{"formula": "acid–base equilibrium [Mo(NH3)(H2O)5]³⁺ ⇌ H⁺ + [Mo(NH3)(OH)(H2O)4]²⁺ in aqueous medium", "xc": "LC-ωPBE-D3(BJ)/SMD//B3LYP-D4 with no outer waters and a literature proton hydration energy", "remark": "the same calculation in ωB97M-V/SMD missed its lab check; the method's mean absolute error on like measurements is 4.1 log units", "pK_a at 25 °C": 1.3}
{"formula": "[Ga(CH3S)(H2O)5]²⁺ in aqueous solution", "case": "octahedral, singlet, ligand bound by 1 thiol S; ligand, in any protonation state: methanethiolate", "xc": "ωB97M-V/SMD//B3LYP-D4 with no outer waters", "HOMO energy [eV]": -8.852, "LUMO energy level (E_LUMO, potentially a diffuse state) [eV]": 0.171, "continuum solvation free energy ΔG_solv [kJ mol⁻¹]": -987.3, "molecular dipole moment referenced to the center of mass [D]": 16.51}
{"formula": "β-Si3N4(0001) with 6.0 NH2 and 6.0 NH per nm²", "case": "band of the antisymmetric Si-N stretch of NH bonded to two Si (one mode per cell) at the reacting site before the step N-H* + Hf(OMe)4 → N-Hf(OMe)3* + MeOH, 1.5 nm² cell", "xc": "rev-vdW-DF2", "remark": "not checked against measurements; less sure, as it couples to atoms that were held", "integrated IR absorption intensity per cell, polarised along the surface normal [km/mol]": 2.1}
{"formula": "Si on Hf's site in a stack of amorphous HfO2 and amorphous SiO2 between TiN(001) electrodes with 1.7 more O per nm²", "case": "3.4 Å from the electrode's outer plane at interface 1 (with the amorphous HfO2), in the amorphous HfO2, at a site bonded to 1 N + 6 O, 8.6×10¹³ per cm²", "xc": "hybrid DFT (HSE06)", "remark": "one site in one model; a hybrid's energy for a metal is a doubtful reference; not checked against measurements", "E^f (electrode Fermi level, μ_Si from Si, μ_Hf from hcp Hf) [eV]": 2.95}
{"formula": "0.781 at.% Al-substituted Si (Fd-3m, impurity density 3.9×10²⁰ cm⁻³)", "case": "periodic array of neutral dopants, at the undoped r2SCAN lattice, no spin-orbit coupling", "xc": "TASK on r2SCAN geometries", "remark": "the same calculation in HSE06 missed its lab check", "optical effective mass of the undoped host at the same hole concentration in the rigid-band approximation [m_e]": 0.313, "unscreened ħω_p (undoped host, rigid bands, same hole concentration) [eV]": 1.31}
{"formula": "freestanding Hf0.5Zr0.5O2 membrane with (110) faces and 3 cation layers, derived from the centrosymmetric Pbcn polymorph", "case": "indexed on a 5.0 × 5.7 × 5.2 Å cell, Hf and Zr in alternate planes, bare", "xc": "one-shot HSE06 on r2SCAN+rVV10 orbitals and geometries", "remark": "not checked against measurements; the k-mesh can miss a band edge", "VBM depth below the mean vacuum level of the two faces [eV]": 7.46, "E_ea averaged over the two sides [eV]": 1.65, "theoretical bandgap energy (counting any surface states) [eV]": 5.80}
{"formula": "O vacancy in the vicinity of the a-Al2O3/a-HfO2 interface", "case": "5.5 Å into the amorphous HfO2 from interface 1, total charge +2, reaction: H in the O vacancy + H on a nearby anion → the vacancy + H2", "xc": "r2SCAN + harmonic transition-state theory", "remark": "one path at one site in one model; the reactants have a lower arrangement; only H's modes are counted, with one too many at the saddle; no tunnelling; not checked against measurements", "k_f,H/k_f,D at 125 °C": 1.8, "k_f,H/k_f,D at 400 °C": 1.3}
{"formula": "Ru", "sg": "#225", "case": "Ge_Ru at the (111) CTB", "xc": "DFT (r2SCAN)", "remark": "not checked against measurements; the reference site may not be converged", "segregation energy at the site closest to the fault plane (negative = bound) [eV]": 0.160, "E_seg at the most stable site near the fault, negative for binding [eV]": -0.029}
{"formula": "PdNiAs", "sg": "#189", "case": "r2SCAN structure", "xc": "r2SCAN with spin–orbit coupling", "average Fermi velocity [×10⁵ m/s]": 4.11}
{"formula": "Ir(111), with a quarter layer of O in fcc hollows (2×2)", "case": "C atom (in C2H5Ga; bonded to 3 H and C) of reacted GaEt3 (split into C2H5Ga (on Ir and O), C2H5 (on O) and C2H5 (on Ir)), coverage 0.98 per nm²", "xc": "r2SCAN on r2SCAN+rVV10 geometries", "remark": "other products may be lower", "atoms-in-molecules (AIM) charge on C in the ground state [e]": 0.07, "net Bader charge of the core-ionized carbon atom, core-hole charge included [e]": -1.09, "core-hole-induced increase in the adsorbate's Bader electron count (overestimates CT)": 0.48}
{"formula": "K–Te pair (neutral atoms, isolated)", "case": "lowest electronic state found, spin-unrestricted", "xc": "scalar-relativistic r2SCAN", "spin-squared expectation value ⟨S²⟩ at 0.6 Å": 3.76, "spin-squared expectation value ⟨S²⟩ at 0.7 Å": 3.76, "spin-squared expectation value ⟨S²⟩ at 0.8 Å": 3.76, "spin-squared expectation value ⟨S²⟩ at 0.9 Å": 0.75, "spin-squared expectation value ⟨S²⟩ at 1 Å": 0.75, "spin-squared expectation value ⟨S²⟩ at 1.1 Å": 0.75}
{"formula": "Al at the Σ11 (113)[1-10] STGB in fcc Rh", "case": "substituting for Rh, 8.35 solute atoms per nm²", "xc": "DFT (r2SCAN)", "closest Al-Rh approach [Å]": 2.48, "nearest-neighbor Al-Al distance (shortest) [Å]": 2.69, "net Bader charge of the Al solute atom [e]": 2.04, "solute-induced expansion normal to the boundary (relative to the clean boundary) [Å]": -0.08}